Computed values

amorphous InGaZnO4 with an amorphous Al2O3 overlayer, Ga atom (bonded to 6 O at 1.88 to 2.11 Å; bonded to the added O; 5.4 Å into the amorphous InGaZnO4 from the interface) at interstitial O (charge -2; 6.4 Å into the amorphous InGaZnO4 from the interface) in a stack by HSE06 ΔSCF (remark: atoms' shifts narrowly missed their lab check; one small model of the interface; includes a wider rearrangement of the stack) -> Ga 2p binding energy shift with respect to the same atom without the defect -0.81 eV
gaseous Co(OAc)2, name: bis(acetato)cobalt by G0W0@ωB97X-D3(BJ)//ωB97X-D3(BJ) (remark: not checked against measurements) -> binding energy of the occupied level numbered 13 from the HOMO, degenerate sets counted once 14.3 eV, binding energy of the occupied level numbered 14 from the HOMO, degenerate sets counted once 14.5 eV, binding energy of the occupied level numbered 15 from the HOMO, degenerate sets counted once 14.6 eV, binding energy of the occupied level numbered 16 from the HOMO, degenerate sets counted once 14.7 eV, binding energy of the occupied level numbered 17 from the HOMO, degenerate sets counted once 14.7 eV, binding energy of the occupied level numbered 18 from the HOMO, degenerate sets counted once 16.2 eV
MoO2Cl2 adsorbed on bare monoclinic ZrO2(001), coverage 0.93 per nm², intact by r²SCAN+rVV10 (remark: partly dissociated, with a bond stretched by over 18%; the surface is metastable, as it has a lower form; at best metastable, as a reacted form is lower in r2SCAN+rVV10; a bond of the surface opens) -> shortest interfacial Cl-Zr bond, adsorbate Cl to substrate Zr 2.61 Å, shortest interfacial O-Zr bond, adsorbate O to substrate Zr 2.11 Å, shortest interfacial Mo-O bond, adsorbate Mo to substrate O 1.93 Å, largest change in Mo-Cl bond length on adsorption 0.477 Å, largest change in Mo-O bond length on adsorption 0.118 Å
Al substituting for Si at the coherent interface of C54 TiSi2(001) with O-terminated α-quartz SiO2(0001), one solute atom per 0.59 nm², matched at 1:1 surface cells, rotated by 0.1°, SiO2 strained by -2.9% and -3.4%, with a the shortest axis and c the longest by r²SCAN (remark: not checked against measurements; an idealized interface, with no sites tried inside the SiO2; the solute relaxes over 1 Å off that site) -> energy change on moving the solute from a substitutional site in bulk TiSi2 to the most stable segregation site -1.67 eV
clean Ru(0001), C atom (bonded to 2 H, N and C; one of 2 alike) of intact adsorbed HNEt2, areal coverage of 0.99 per square nanometer by RPBE ΔSCF on r²SCAN+rVV10 geometries (remark: its lab check passed, but had no case like this) -> EB(C 1s) (EF = 0, calibrated to one experimental line) 285.57 eV
2H-MoS2 [P63/mmc], Cl on S's site next to Ta on Mo's site, 2H polytype, at the measured lattice, charge 0, atom: Mo with 5 S at 2.39 to 2.41 Å and 1 Cl at 2.47 Å, 2.5 Å from the defect by PBEsol ΔSCF on r²SCAN geometries (remark: such values missed their lab check, which had only other elements) -> Mo 3d core-electron binding energy shift (ΔCEBE) relative to the pristine lattice 0.10 eV
Si4O5N2 on Si(001), Si dangling bond (backed by three Si, a centre of the Pb family) with added SH near the interface, 0.9 Å into the Si from interface 1 by HISS (remark: one site in one model; the site was built around H, so may be tight; a lower structure may be missing; the passivant also bonds to other atoms; not checked against measurements) -> Eb (positive if bound) relative to an isolated SH radical at fixed charge +1 -0.43 eV
polar orthorhombic Hf0.5Zr0.5O2(001) thin film (space group Pca2_1) with silicon-terminated CoSi2(001) top and bottom electrodes shorted together, 8 cation planes thick, ordered alloy, fluorite-type CoSi2 strained to fit the film, abrupt single-domain model, polarization counted from cubic fluorite, with 1/2 N added for each outermost cation at its top interface, polarized away from the top interface by r²SCAN+rVV10 (remark: not checked against measurements; the electrode is strained by up to 5.1%) -> polarisation along the film normal at mid-thickness as a proportion of its bulk value 106 %
the reaction SiH3Cl* → SiH3* + Cl* on Si-terminated tetragonal WSi2(112) precovered with 12.9 O per nm², 1.24 nm² cell by harmonic transition-state theory on rev-vdW-DF2 (remark: this method missed its lab check on clean surfaces' barriers; the surface itself rearranges; may include a further rebuilding of the surface) -> log10 kb (s⁻¹ per site, unit coverages) at 300 °C -4.7, log10 γ (reaction probability per gas-phase collision with the surface, no blocking by the layer, 300 °C) -14.1
alpha-AlF3 [R-3c], Ir on Al's site by DD-RSH-CAM (remark: this charge state isn't settled) -> shortest Ir–F bond length, q = -2 1.97 Å, magnitude of the Ir displacement from its lattice site for defect charge -2 0.32 Å, shortest Ir–F bond length, q = -4 2.00 Å, magnitude of the Ir displacement from its lattice site for defect charge -4 0.38 Å
AlH(CH3)2 + NiCl2 → AlH(CH3)2Cl + NiCl reaction with all species adsorbed on Al-terminated NiAl(100) by harmonic transition-state theory on r²SCAN+rVV10//rev-vdW-DF2 (remark: the same calculation in rev-vdW-DF2 missed its lab check on barriers; a bond is so stretched that an adsorbate may be little more than its pieces) -> log10 kb (s⁻¹ per site, unit coverages) at 300 °C 10.9
gas-phase proton-transfer reaction MoOClI3 + HI → MoOI4 + HCl by PW6B95-D3(BJ)//ωB97X-D3(BJ) (remark: the same calculation in ωB97M-V missed its lab check on activation energies; part of the path wasn't followed, so the barrier may be higher) -> singlet TS enthalpy relative to isolated reactants (T = 298 K) 26.6 kJ/mol